* gas-phase reaction TiCl4(PMe3) → TiCl4 + PMe3: a collision-limit estimate on ωB97M(2)//PBE0-D3(BJ) (remark: not checked against measurements) upper-bound log10 k(p→∞) at 200 °C, with k in s⁻¹ 9.5, upper-bound log10 k(p→∞) at 300 °C, with k in s⁻¹ 11.0, upper-bound log10 k(p→∞) at 400 °C, with k in s⁻¹ 12.1